Computed values

| Crystal | Space group | Theory | Result |
|---|---|---|---|
| CuGaOS | P2_1/c, #14 | HSE | computed direct band gap 1.34 eV; computed electronic band gap Eg with SOC included 1.33 eV |
| Sr14Sn3As12 | R3, #146 | HSE | computed direct band gap 1.51 eV |